With SevenNet-0 (machine-learned potential), we obtain for CaNbO₃ (No. 62) a heat of formation of -2.77 eV atom⁻¹.
Calculations on RuSn₂ (100) (No. 140) (9.5 Å film) with HSE yield a work function Φ of 4.35 eV.
Calculations on trigonal silver fulminate (AgNCO) with HSE yield a calculated widest DOS gap near the Fermi level EF of 4.233 eV and a calculated occupied-unoccupied gap of 4.233 eV.
Calculations on Y₃Cu₄Si₂ (001) (No. 12) (15.3 Å film) with HSE yield a calculated energy gap of 0.00 eV.
Calculations on Mn2Bi3 (R-3c) with GGA-PBEsol yield an isotropic aggregate VS of 1.535 km/s and a Debye characteristic temperature from elastic data of 177.0 K.
With r²SCAN, we obtain for the point defect In_Cu in Pt₂CuAl (No. 123) (1 in 8) a D(E) averaged from about 0.4 eV below to about 0.4 eV above EF of 0.213 states/eV per atom.
Calculations on ordered BaSe₀.₅Te₀.₅ (No. 123) with HSE yield a calculated energy gap of 2.49 eV.
Calculations on the point defect Sb_Sn in SrSnO₃ (No. 167) (1 in 8) with HSE yield a calculated widest DOS gap near the Fermi level EF of 2.901 eV and a calculated occupied-unoccupied gap of 0.000 eV. Experiment gives undoped SrSnO3 (orthorhombic perovskite, Pnma) a band gap of 4.27 eV (indirect).
Calculations on the point defect Zr_Zn in InGaZnO₄ (No. 160) (1 in 7) with r²SCAN yield a lattice parameter along the a axis of 3.332 Å, a lattice parameter c of 26.16 Å, an average distance from the dopant site to its 4 nearest neighbors of 1.999 Å and a per-atom volume change ΔV/V0 of 2.849 %.
Calculations on NbCo (101̄0) (No. 194) (12.9 Å film) with BEEF-vdW (remark: doubtful: it includes the strain energy of another functional's geometry) yield a γ_surf of 2.74 J m⁻².
Calculations on the (001) surface of MnGaGe (I4/mmm) (5.7 Å film) with HSE yield a net magnetic moment μ of 1.15 μB/atom.
Calculations on the (10-10) surface of Ba2SrS3 (P-3m1) (7.6 Å film) with SCAN (remark: doubtful: it includes the strain energy of another functional's geometry) yield a γ_surf of 0.95 J m⁻².
With HSE, we obtain for the point defect Li_Hg (site 2 of 3) in Hg₃Zn₃S₄Se₂ (No. 8) (1 in 9) a calculated widest DOS gap near the Fermi level EF of 1.379 eV and a calculated occupied-unoccupied gap of 0.000 eV.
With r²SCAN, we obtain for the point defect Sb_Se (site 2 of 3) in TaWSSe₃ (No. 164) (1 in 18) a D(E) averaged from about 0.4 eV below to about 0.4 eV above EF of 0.347 states/eV per atom.
Calculations on S substituting for Mg in MgC2 (P42/mnm) (1 in 16) with GW (G₀W₀@r2SCAN) yield a calculated widest DOS gap near the Fermi level EF of 3.329 eV and a calculated occupied-unoccupied gap of 3.329 eV.
Calculations on the (10-10) surface of Mg3Y3Rh2Zn (P-62m) (19.2 Å film) with SOGGA yield a D(E) averaged from about 0.2 eV below to about 0.2 eV above EF of 0.703 states/eV per atom.